DFT results

We ran r2SCAN on L21 SnNi2Sc and found that its energy width of the hyperbolic regime is 0.00 eV, its C* (CIE L*C*h) is 15, its L* value is 72, its color coordinate a* is 13, its CIELAB yellow-blue coordinate b* is 7 and its lowest principal plasma energy is 4.01 eV.
When AlLi3F6 (space group R-3, No. 148) is calculated with PBEsol, the magnetization M is 0.00 Bohr magnetons per atom.
We ran r2SCAN on AlMgLi5Si (space group R3m, No. 160) and found that its volume per atom is 16.4 Å^3/atom.
When Pb2K2Se3 (space group I2_13, No. 199) is calculated with r2SCAN, the volume per atom is 31.1 Å^3/atom.